Within r2SCAN+rVV10, a Si adatom on Ir(100) is found to have a distance to the nearest Ir atom (at its lowest site) of 2.38 Å, a height above the clean surface's outermost atom (at its lowest site) of 1.41 Å, a Bader charge (at its lowest site) of 1.04 e and a magnitude of its Hirshfeld spin moment (at its lowest site) of 0.00 μB.